GW (G₀W₀@PBE) predicts that SiSSe (P3m1) (+2.25% shear strain between [1-100] and [0001]) has a theoretical E_g of 1.42 eV.